First-principles data

Formula; Symmetry; Case; Method; Remark; Result
methylated amorphous SiO2 (a model of SiOCH), with 2.8 Si-CH3 and 1.4 OH per nm², carrying the product of O-H* + Ru(tmm)(CO)3 → O-Ru(CO)3(tmm·H)*; -; reaction Ru(CO)3(tmm·H)* + H2 → RuH(CO)3* + tmm·H2, 1.45 nm² cell; optB88-vdW//r2SCAN+rVV10; "not checked against measurements; one patch of a glass that a learned potential made; the precursor's own reaction is doubtful; the slab may have a lower form"; "activation barrier (from the adsorbed state) 1.23 eV; transition-state energy (relative to the separated reactants) 1.14 eV; reaction energy (from the separated reactants to the adsorbed products) -0.63 eV; reaction energy (from the separated reactants to the separated products) 0.90 eV; reaction energy (from the separated reactants to the separated products, with the surface annealed) 0.72 eV; desorption energy of the gaseous product 1.52 eV"
a-InGaZnO4 at a low density of 4.75 g/cm³; -; Zn atom (bonded to 4 O at 1.92 to 2.10 Å), quenched sample no. 1, free of defects; LAK on r2SCAN geometries; "such values missed their lab check; a learned potential made the glass"; quadrupole coupling C_Q of ⁶⁷Zn 23.3 MHz
(2×1) phase of H-covered Ge(001); -; neutral Si atom on Ge's site, periodic surface cell, 1.28 nm²; r2SCAN+rVV10; -; "mean length of the Si atom's bonds to the host (in the top atomic layer) 2.42 Å; mean length of the Si atom's bonds to the host (in the second atomic layer) 2.41 Å; mean length of the Si atom's bonds to the host (in the third atomic layer (between the dimer rows)) 2.43 Å; mean length of the Si atom's bonds to the host (in the third atomic layer (under a dimer row)) 2.39 Å; mean length of the Si atom's bonds to the host (in the fourth atomic layer (between the dimer rows)) 2.43 Å; mean length of the Si atom's bonds to the host (in the fourth atomic layer (under a dimer row)) 2.38 Å"
gaseous SiMe(OH); -; name: hydroxo(methyl)silicon; ωB97X-D3(BJ); -; "Hirshfeld charge on the Si atom 0.24 e; Hirshfeld charge on the methyl ligand -0.11 e; Hirshfeld charge on the hydroxo ligand -0.14 e"
GaP (gallium monophosphide); -; fluorine interstitial defect (F(i)); DD-RSH-CAM; "a lower state may be missing; this method missed its lab check"; "highest stable charge 1 e; lowest stable charge -1 e"
the gas-phase reaction TeH(vinyl) → TeH2 + C2H2; -; -; ωB97M(2)//PBE0-D3(BJ); not checked against measurements; activation enthalpy at 298 K (one step) 262.5 kJ/mol
Ru(0001) surface with a 1/4 ML p(2×2) oxygen adlayer in hcp hollow sites; -; "C atom (bonded to 3 H and C; one of 4 alike) of intact adsorbed SiH3(NiPr2), adsorption density 0.99 nm⁻²"; r2SCAN+rVV10; at best metastable, as a reacted form is lower; "bond length C-H 1.09 Å; bond length C-C 1.53 Å; height above the adsorbate-free surface's top heavy atom 2.7 Å"
180° wall between polar domains on the (10-10) plane of wurtzite Zn0.667Mg0.333O; -; zigzag IDB*, single disorder realization, 216 sites; LDA on r2SCAN+rVV10 geometries; not checked against measurements; "wall energy 176 mJ/m²; mean barrier for the wall to move one step, held flat 232 mJ/m²"
amorphous GaZnO_x (Ga/Zn = 1/5); -; "O atom (bonded to 2 Ga and 1 Zn; 2.88 Å from the defect) at interstitial H (charge +1; as a hydroxyl; nearest metals Zn at 2.4 Å, Zn at 2.5 Å, Zn at 2.5 Å, Zn at 2.6 Å and Zn at 2.6 Å)"; HSE06 on r2SCAN geometries; "such values missed their lab check; a learned potential made the glass"; quadrupole coupling C_Q of ¹⁷O 6.04 MHz
native copper oxide modeled as Cu2O(100) with 5.6 bridging OH nm⁻²; -; "reaction [C4H9S]* + MoCl5 → Cl* + [C4H9S]MoCl4 at a full inhibitor layer of butanethiol (bound by BuSH + OH* → C4H9S* + H2O; 5.6 per nm²), simulation cell cross-section 1.43 nm²"; r2SCAN+rVV10; "not checked against measurements; a higher saddle may lie on the way; a surface atom is drawn up, over an unknown barrier; from a constrained structure, not a true saddle; includes a rearrangement of the surface; the top may be a constrained point on the way into the layer"; transition-state energy (relative to the separated reactants) 1.43 eV
ZrSi2 (zirconium disilicide); Cmcm, #63; off-stoichiometric, +0.2 at.% Zr; RPBE + transition-state theory with r2SCAN vibrations; "the same calculation in r2SCAN missed its lab check on diffusion in compounds; a lower path may exist"; "Arrhenius activation energy at 300 °C of the net-transport (not tracer) diffusivity of Zr (along b) 2.21 eV; log10 of the net-transport (not tracer) diffusivity of Zr in cm²/s at 100 °C (along b) -38.4; log10 of the net-transport (not tracer) diffusivity of Zr in cm²/s at 300 °C (along b) -27.9; log10 of the net-transport (not tracer) diffusivity of Zr in cm²/s at 400 °C (along b) -25.0"
amorphous InGaZnO_x (In/Ga/Zn molar ratio 2/1/2); -; "O atom (neighbours Ga at 1.85 Å (which has 4 O), Zn at 2.02 Å (4 O), In at 2.23 Å (4 O), In at 2.34 Å (6 O); 2.58 Å from the defect) at an O vacancy (charge +1; the missing O was bonded to 1 In, 1 Ga and 1 Zn; nearest metals In at 2.1 Å, Zn at 2.2 Å, Ga at 2.5 Å, Zn at 3.4 Å and Zn at 3.5 Å)"; HSE06 on r2SCAN geometries; "not checked against measurements; a learned potential made the glass; it may ionize in a larger cell; this form is never the stable one in HSE06"; "isotropic ¹⁷O hyperfine coupling -53.9 MHz; principal ¹⁷O hyperfine value (smallest in size) -43.4 MHz; principal ¹⁷O hyperfine value (middle in size) -43.5 MHz; principal ¹⁷O hyperfine value (largest in size) -74.7 MHz"
reaction Ti(CH3CH(CH3)O)4* → Ti(CH3CH(CH3)O)3(CH3C(CH3)O)* + H* on Al-terminated Al3Ti(110) precovered with 5.9 CH3 per nm²; -; cell cross-section 1.87 nm^2; rev-vdW-DF2; "this method missed its lab check on clean surfaces' barriers; an adsorbed state may be short-lived; the barrier may be too low, as DFT didn't follow the whole path"; activation barrier from the adsorbed reactant 1.65 eV
clean Ir(111) surface; -; "C atom (bonded to 3 H and N; one of 10 alike) of intact adsorbed Ta(NMe2)5, adsorption density 0.98 nm⁻²"; RPBE ΔSCF on r2SCAN+rVV10 geometries; "not checked against measurements; partly dissociated, with a bond stretched by over 18%; the hole is probably overscreened in this small cell; a charge-transfer final state, so the main line may lie higher"; core-level C 1s binding-energy shift (relative to C bonded to 3 H and N in gaseous Ta(NMe2)5, after adding the adsorbate-free surface's work function) 0.47 eV
electron-impact ion-pair formation from gas-phase CClBr2I giving CClBrI⁺ and Br⁻; -; -; CCSD(T)//ωB97X-D3(BJ); not checked against measurements; thermochemical threshold energy at 0 K 6.71 eV
MoF adsorbed on Si-terminated hexagonal MoSi2(10-11); -; -; rev-vdW-DF2; -; "shortest bond from adsorbate Mo to surface Si 2.33 Å; shortest bond from adsorbate Mo to surface Mo 2.66 Å; Mo-F bond length within the adsorbate 1.88 Å"